r2SCAN-D4//ωB97X-D3(BJ) run on the gas-phase dissociation C2F5CN → CF2CF2CN + F, parent molecule: pentafluoropropionitrile (remark: not checked against measurements) finished: ΔE_diss(0 K) = 5.16 eV
r2SCAN+rVV10 run on clean monoclinic HfO2(001) surface, etch step *Hf + *OH + HBr(g) → *Hf-Br + H2O(g) (HBr turning OH into H2O; once the site has reacted with 1 HBr), surface unit cell of 1.06 nm² (remark: the reference surface relaxed to a lower form; the saddle covers only a later part of the step; the surface is metastable, as it has a lower form) finished: net Bader charge on the reacting O atom at the saddle point = -1.32 e, net Bader charge on the reacting Br atom at the saddle point = -0.33 e, net Bader charge on the reacting H atom at the saddle point = 0.34 e
r2SCAN with half a core hole run on non-crystalline In–Ga–Zn oxide with [In]:[Ga]:[Zn] = 1:2:1, O atom (of a hydroxyl; neighbours Zn at 1.99 Å (which has 4 O), Zn at 2.03 Å (4 O), Zn at 2.09 Å (4 O); H at 0.967 Å; 0.97 Å from the defect) at interstitial H (charge +1; as a hydroxyl; nearest metals Zn at 2.5 Å, Zn at 2.5 Å, Zn at 2.5 Å, Ga at 3.2 Å and Ga at 3.2 Å), spectral broadening 1 eV, measured ZnO peak used as the energy calibration standard (remark: not checked against measurements; a learned potential made the glass) finished: O K-edge XANES peak height (absolute cross section, peak 1 of 2) = 1.44 Mb, O K-edge XAS intensity at the top of peak 2 of 2 (as a cross section) = 0.70 Mb
PBE0-D3(BJ) run on gas-phase reaction SnMe3(CF3) → SnMe2(CF3) + Me finished: bond-breaking enthalpy at 298 K = 286.3 kJ/mol, ΔS_rxn at 298 K and 1 bar = 165 J/(mol K)